Simulation summary

Crystal; Case; Functional; Remark; Transition level above valence band of monolayer WS2 (+2/+1) [eV]
O vacancy with 2 N in place of 2 O beside it near the interface of amorphous HfO2 on monolayer WS2; z = 1.1 Å into amorphous HfO₂, with z = 0 at interface 1; HISS; "one site in one model; a metastable level in HSE06; involves a charge at which two N have bonded as N2 or its anion; includes a wider rearrangement of the stack; the same calculation in HSE06 missed its lab check"; 1.62